Calculated properties

Task: estimate the r2SCAN+rVV10 result for RbPdAuCl₄ [P2₁/c].
Answer: density 4.67 g/cm³, energy above competing phases 89 meV/atom and cohesive energy 3.07 eV/atom

Q: What does PBE+U linear response, mean field give for K2NiMnCl6 [P4/m] (transition: Néel)?
A: The mean-field Néel temperature by linear response is 240 K.

Measurements on Rb2WCl6 (Fm-3m) find a formation enthalpy of -1429 kJ/mol (single crystal, 298 K).
Q: What does DFT (PBE) give for Rb₂WCl₆ [Fm-3m]?
A: The formation energy is -1.4 eV per atom.

Task: estimate the r2SCAN+U result for CuFeCl₆ [R3].
Answer: volume 24 Å³ per atom

Task: estimate the PBEsol+DMFT at 600 K result for MnB₂O₄ [I-4] (double counting: following, kelvin: 600).
Answer: magnetic ions' share of the states at the poorer edge of the gap by DMFT, taken as 0 if there is no gap or a wide band sets it 58 % and mean lasting moment of the Mn atoms by DMFT 4.9 μB

Task: estimate the HSE06 hybrid DFT result for CaCo2O4 [P21/m].
Answer: calculated band gap 4.1 eV

Task: estimate the PBEsol+DMFT at 600 K, paramagnetic result for LiVO₂ [I4₁/amd] (double counting: following, kelvin: 600).
Answer: gap of the paramagnet by DMFT 0.0 eV, paramagnet's largest lasting local moment along one axis by DMFT 1.8 μB and largest instantaneous local moment along one axis by DMFT 2.12 μB

Task: estimate the r2SCAN meta-GGA result for Li3(BF4)F2 [P-3m1].
Answer: calculated band gap 8.5 eV

Task: estimate the r2SCAN meta-GGA result for LaWRu₄Ge₃ [P4/mmm].
Answer: shear modulus 91 GPa and Young's modulus 232 GPa

Task: estimate the r2SCAN meta-GGA result for SmIn₆Sb [Cmcm].
Answer: volume 27 Å³ per atom

Q: What does DFT (PBE) give for Cs3LaF6 [Fm-3m]?
A: The volume is 28 Å³ per atom.

Task: estimate the r2SCAN meta-GGA result for HoMgHO₂ [R3m] (remark: 4f moments left out).
Answer: net magnetic moment 0.0 μB per atom

Task: estimate the PBEsol+DMFT at 600 K with a fixed double counting, paramagnetic result for TcMnAs [P-62m] (double counting: fixed, kelvin: 600).
Answer: paramagnet's gap by DMFT 0.0 eV, paramagnet's largest lasting local moment along one axis by DMFT 3.5 μB and largest instantaneous local moment along one axis by DMFT 3.63 μB

Q: What does PBEsol, harmonic give for CaBiO₂Br [I4mm]?
A: The lowest optical phonon at Γ (negative if imaginary) by PBEsol is 56 cm⁻¹, the highest phonon at Γ without the LO shift by PBEsol is 460 cm⁻¹, the lowest phonon among the waves that double the cell (negative if imaginary) by PBEsol is 25 cm⁻¹, the most imaginary phonon (negative, or 0 if there is none) by PBEsol is 0 cm⁻¹, the top of the phonon spectrum by PBEsol is 567 cm⁻¹ and the mean phonon frequency by PBEsol is 235 cm⁻¹.

Q: What does r2SCAN meta-GGA give for V₇O₅ [I4/mmm]?
A: The volume is 10 Å³ per atom.

Q: What does PBE with spin-orbit coupling, by independent particles and with the shift to HSE06's gap, where absorption reaches 1 per μm give for HfSn₂O₆ [Pnnm] (gap: HSE06, wavelength: 589, thickness: 500)?
A: The photon energy at which absorption reaches 1 per μm with spin-orbit coupling is 4.39 eV.

In the lab, CoPtF6 (R-3) shows a density of 6.09 g/cm³ (LiSbF6 type, powder).
Task: estimate the r2SCAN meta-GGA result for CoPtF₆ [R-3].
Answer: density 6.23 g/cm³, energy above competing phases -89 meV/atom and cohesive energy 3.80 eV/atom

Q: What does HSE06 hybrid DFT give for NaReO₄ [I4₁/a]?
A: The calculated least direct gap is 5.04 eV.

Task: estimate the r2SCAN meta-GGA result for NaSiH₂ [P-3m1].
Answer: volume 19 Å³ per atom

Task: estimate the PBEsol, harmonic result for RbLi₂YF₆ [P4/mmm].
Answer: lowest optical phonon at Γ (negative if imaginary) by PBEsol -114 cm⁻¹, highest phonon at Γ without the LO shift by PBEsol 509 cm⁻¹, lowest phonon among the waves that double the cell (negative if imaginary) by PBEsol -165 cm⁻¹, most imaginary phonon (negative, or 0 if there is none) by PBEsol -165 cm⁻¹ and top of the phonon spectrum by PBEsol 545 cm⁻¹

Q: What does DFT (PBE) give for YTa2Si2 [P4/mbm]?
A: The volume is 18 Å³ per atom.

Task: estimate the r2SCAN meta-GGA result for K₃Sb₂(NO₃)₂F₇ [C2/m].
Answer: density 3.42 g/cm³ and cohesive energy 3.88 eV/atom

In the lab, Li2HfO3 (monoclinic, C2/c) shows a formation enthalpy of -1774 kJ/mol, or -3.0644 eV/atom (298 K).
Task: estimate the DFT (PBE) result for Li₂HfO₃ [C2/m].
Answer: formation energy -2.7 eV per atom

Experimentally, Nb3SiTe6 (phase not stated) has a density of 6.991 g/cm³ (single crystal, orthorhombic, calculated from X-ray cell).
Q: What does r2SCAN+rVV10 give for Nb3SiTe6 [Pc]?
A: The density is 6.77 g/cm³, the energy above competing phases is 2 meV/atom, the cohesive energy is 4.58 eV/atom and the states at Fermi level is 0.36 per eV per atom.